NH-decorated S vacancy near the interface of amorphous Al2O3 on a MoS2 monolayer, 1.5 Å into the monolayer MoS2 from interface 1
functional: HISS
remark: one site in one model; not checked against measurements
passivation reaction energy (negative if exothermic) exchanging atoms with N2 molecules and H2 molecules (Fermi level at mid-gap of monolayer MoS2): -2.90 eV
passivation reaction energy (negative if exothermic) from NH3, releasing H2 (Fermi level at mid-gap of monolayer MoS2): -1.67 eV

Se vacancy with added NH near the interface of amorphous HfO2 on monolayer WSe2, 1.6 Å into the monolayer WSe2 from interface 1
functional: r2SCAN+rVV10
remark: one site in one model; not checked against measurements
passivation reaction energy (negative if exothermic) exchanging atoms with N2 molecules and H2 molecules (Fermi level at mid-gap of monolayer WSe2): -3.13 eV
passivation reaction energy (negative if exothermic) from NH3, releasing H2 (Fermi level at mid-gap of monolayer WSe2): -2.13 eV

an O vacancy with added NH near the interface of SiO2 on Si0.5Ge0.5(001) strained to Si, 0.3 Å into the Si0.5Ge0.5 from interface 1
functional: HSE
remark: one site in one model; not checked against measurements
passivation ΔE referenced to molecular N2 and H2, midgap Fermi level of Si0.5Ge0.5, negative if exothermic: -2.62 eV
passivation reaction energy (negative if exothermic) from NH3, releasing H2 (Fermi level at mid-gap of Si0.5Ge0.5): -1.51 eV